orthorhombic barium titanate was studied in DFT-PBEsol, where its mean electron mass equals 0.68 m_e. In the lab, BaTiO3 (P4mm) shows an electron mass of 6.5 m_e.

V<sub>2</sub>LuLaO<sub>8</sub> [I-4m2, tetragonal] (1 + 1 superlattice) was studied in DFT-PBEsol, where its mean electron mass equals 1.16 m_e.

Within rSCAN, InHg<sub>2</sub>LiS<sub>4</sub> [I-4, tetragonal] is found to have a mean electron mass of 0.17 m_e.

Within DFT-PBEsol, Zr<sub>2</sub>Cu<sub>2</sub>AgNaS<sub>6</sub> [C2/m, monoclinic] (2 + 2 superlattice) (remark: doubtful) is found to have a mean electron mass of 0.53 m_e.

Within HLE16, CdZnMg<sub>2</sub>SSe<sub>3</sub> [Cm, monoclinic] (1 + 1 superlattice) is found to have a mean electron mass of 0.24 m_e.

Pt<sub>2</sub>Ge<sub>2</sub>TeSe [P2<sub>1</sub>, monoclinic] (4 + 4 superlattice) was studied in DFT (r2SCAN) (remark: doubtful: two programs disagree under PBEsol), where its mean electron mass equals 0.23 m_e.

Sr<sub>2</sub>BaTeSeS [P1, triclinic] (1 + 1 superlattice) was studied in DFT (r2SCAN) (remark: doubtful), where its mean electron mass equals 0.41 m_e.

Pt<sub>2</sub>SnZrS<sub>2</sub>Se<sub>6</sub> [Pm, monoclinic] (2 + 2 superlattice) was studied in r2SCAN+D3(BJ), where its mean electron mass equals 0.58 m_e.